First-principles data

According to HSE06-D3(BJ)//r2SCAN+rVV10, the reaction O-[C3H9Si]* + ZrCp(NMe2)3 → O-Zr(C5H5)(NMe2)2* + [C3H9Si]NMe2 (ZrCp(NMe2)3 = (cyclopentadienyl)tris(dimethylamido)zirconium) at a full inhibitor layer of (dimethylamino)trimethylsilane (bound by SiMe3(NMe2) + H* → SiC3H9* + C2H7N; 2.5 per nm²), less one molecule per cell, on amorphous HfO2 surface with an OH density of 6.7 nm⁻² (1.19 nm² cell) (remark: not checked against measurements; from a constrained structure, not a true saddle; one patch of a glass that a learned potential made) has an apparent activation energy relative to the separated reactants of 0.60 eV and an activation barrier relative to the adsorbed state of 1.91 eV.